Calculated properties

HSE predicts that wurtzite-derived zinc antimony nitride has a magnetic moment per atom of 0.00 μB per atom. r²SCAN predicts that Zr2BN [I41/amd, no. 141] has a magnetic moment per atom of 0.00 μB per atom. r2SCAN+rVV10 predicts that In2Te2Se [Cc, no. 9] has a ρ of 5.52 g/cm^3, an energy relative to competing phases of 11 meV/atom and a cohesive energy of 3.09 eV atom⁻¹. r²SCAN predicts that V5Se4 [C2/m, no. 12] has a largest atomic magnetic moment of 2.17 μ_B, a μ0M of 0.00 T and a modulus of the electron spin polarization P(EF) of 0.00 %. As measured, Ba3Cr2O8 (R-3m) has a density of 5.25 g/cm³ (hexagonal, 298 K). r²SCAN gives Ba3Cr2O8 [R-3m] a ρ of 5.25 g/cm^3, an energy relative to competing phases of -35 meV/atom and a cohesive energy of 5.48 eV atom⁻¹. r2SCAN+U+rVV10 predicts that nickel metasilicate [R-3, no. 148] has a bulk modulus of 247 GPa. HSE gives NbAgCs2S4 [Fddd, no. 70] a theoretical direct band gap of 3.28 eV. the study of doping limits (r2SCAN+rVV10, against HSE06's band edges) gives In3AsSe3 [Cm, no. 8] an EC − EF at the n-type doping limit of -0.27 eV.